Compound; Space group; Functional; Root-mean-square displacement of Gd along one axis at 0 K [Å]; Root-mean-square displacement of O along one axis at 0 K [Å]; Root-mean-square displacement of Se along one axis at 0 K [Å]
Gd2O2Se; P-3m1; r²SCAN; 0.030; 0.055; 0.039